Computed values

Task: estimate the r2SCAN meta-GGA result for a Re$_{Ga}$ center (site 2 of 2) in alpha′-gallium(III) sulfide [Cc, No. 9] (1 in 12) (remark: doubtful).
Answer: average bond length at the dopant site (4 nearest neighbors) 2.256 angstrom